Sr2MnWO6 in P21/c by HSE06 hybrid DFT → electronic part of the relative permittivity (εel) 4.28, refractive index n 2.07, linear birefringence 0.007, R (below Eg) 0.121, electronic part of the polarisability (αel) 16.2 Å³ per formula unit